Simulation summary

Q: What does r²SCAN give for AgCoSe₄ (P2/m)?
A: The CIELAB lightness is 74, the CIELAB a* is 6, the color parameter b* is 3 and the C* value in CIELAB color space is 6.

Task: estimate the r²SCAN+rVV10 result for MgGeTe₂ (R3̄m).
Answer: bulk modulus 53 GPa

Q: What does r²SCAN+rVV10 give for MnTeS₂ (P2/m)?
A: The slope of ln(magnetic moment) vs. ln(volume) is 0.22 and the bulk modulus −V(∂P/∂V) is 19.8 GPa.

Task: estimate the r²SCAN+U result for MnAu₂F₈ (P2₁/c).
Answer: mh at 5° to [001] 21 m_0 and effective hole mass parallel to b 26 m_0